DFT results

With GGA-PBEsol, we obtain for the (10-10) surface of MgAu2Ga (P63/mmc) (11.4 Å film) a DOS within ~0.2 eV of E_F of 0.350 states/eV per atom.
With r²SCAN, we obtain for Ir replacing Ag in monoclinic silver carbonate (doped with 6.25% iridium) a unit-cell parameter a of 3.189 Å, a cell parameter along the b axis of 9.666 Å, a length of lattice vector c of 4.937 Å, a ⟨d_NN⟩ (dopant site, 3-fold coordination) of 2.078 Å and an atomic volume change ΔΩ/Ω_0 of 0.681 %.
With vdW-DF-cx, we obtain for Sb replacing Cu in strontium copper oxide (SrCu3O4) (Pm-3n) (sublattice concentration 1/12) a DOS within ~0.4 eV of E_F of 0.416 states/eV per atom.
Calculations on Ni2Sn intermetallic (P6_3/mmc) with SOGGA yield a DOS within ~0.2 eV of E_F of 0.629 states/eV per atom.
Calculations on Fe replacing Al in paraelectric barium aluminate (doped with 25% iron) with HSE yield a unit-cell parameter a of 5.260 Å, a length of lattice vector c of 8.954 Å, a ⟨d_NN⟩ (dopant site, 4-fold coordination) of 1.858 Å and an atomic volume change ΔΩ/Ω_0 of 2.715 %.
With MGGAC, we obtain for MnCo2Ni4Pt intermetallic (Fmm2) a magnetic moment per atom of 1.35 μ_B/atom.
Calculations on the (11-20) surface of Au5CuSn6 intermetallic (P-31m) (d_slab = 3.7 Å) with r²SCAN yield a DOS within ~0.2 eV of E_F of 0.474 states/eV per atom.
Calculations on Nb4AuAlC2 (P-6m2) with HSE yield a calculated band-gap energy of 0.00 eV.
Calculations on TaNb3Ru4 (P4/mmm) with r²SCAN yield a unit-cell parameter a of 3.048 Å, a length of lattice vector c of 13.65 Å, a mass density of 11.31 g/cm^3, a mean nearest-neighbour (NN) spacing of 2.710 Å and a minimum distance between any two atoms of 2.668 Å.
With r²SCAN, we obtain for hafnium palladium silicide (Hf2PdSi2) (Immm) a unit-cell parameter a of 3.794 Å, a cell parameter along the b axis of 5.371 Å and a length of lattice vector c of 8.086 Å.
Calculations on the (0 0 1) surface of zinc diarsenide (P4_32_12) (d_slab = 14.5 Å) with PET-OMAD-S (machine-learned potential) yield a surface energy σ of 0.41 J/m².
Calculations on Zn replacing Hg in β-mercury sulfide (F-43m) (doped with 12.5% zinc) with GGA-PBEsol yield a calculated E_LUMO − E_HOMO of 0.000 eV.